Calculated properties

sodium palladium carbide (Na3PdC2) [R-3m] / r²SCAN / smallest principal plasma frequency ħω_p: 2.18 eV / ratio of the second-largest to the largest principal plasma energy: 0.48 / fraction of incident solar radiation absorbed by a flat surface: 61 % / daylight transmittance at a film thickness of 10 nm: 70 % / localized surface plasmon resonance quality factor −ε1/ε2 at 633 nm: 0.00 / reflectance at 633 nm: 12 %
aluminum rhenium oxide (AlReO4) [I-4m2] / r²SCAN / smallest principal plasma frequency ħω_p: 0.06 eV / ratio of the second-largest to the largest principal plasma energy: 1 / fraction of incident solar radiation absorbed by a flat surface: 56 % / daylight transmittance at a film thickness of 10 nm: 94 % / localized surface plasmon resonance quality factor −ε1/ε2 at 633 nm: 0.00 / reflectance at 633 nm: 46 %